First-principles data

HfZrCN (space group R3m) by r2SCAN → N(E) within ~0.4 eV of EF 0.220 states/eV per atom
orthorhombic Ca1 H8 Mg3 (space group #71), Au_Mg (site 1 of 2), 1/6 substitution by RPBE → calculated maximum gap around the Fermi energy 0.698 eV, calculated gap between the highest occupied and lowest unoccupied levels 0.000 eV